[r2SCAN meta-GGA] amorphous InGaZnO4 (cooled at 3 K/ps), Zn atom (bonded to 5 O; to 4 O without the defect; 3.97 Å from the defect) at an O vacancy holding one H (charge +1; as H on metal; the missing O was bonded to 1 In, 1 Ga and 2 Zn; nearest metals Zn at 1.7 Å, Zn at 1.8 Å, Ga at 2.1 Å, In at 3.0 Å and Zn at 3.2 Å) (remark: not checked against measurements; a learned potential made the glass; includes a lasting rearrangement of the glass; without the cell's charged background, about 0.2 eV higher per unit of positive charge; with the core hole its sign may differ): initial-state zinc 1s core-electron binding energy minus its mean value in the film without defects = -0.15 eV, initial-state Zn 1s core-level binding energy shift relative to the same atom in the defect-free structure = -0.21 eV